SnGe6C (space group P3m1, #156), ε_[0001] = +1%, uniaxial
functional: DFT (PBEsol)
volume: 21.3 Å^3/atom